formula  system  method  remark  basal-plane high-frequency permittivity ε∞,11, 3 ∥ c  extraordinary component of the high-frequency dielectric tensor, E ∥ c
wurtzite Ga0.75Sc0.25N doped with 12.5% B on the cation sites  no applied stress, one SQS realization with cell contents Ga30Sc12B6N48  r²SCAN+rVV10  this method missed its lab check  5.80  5.93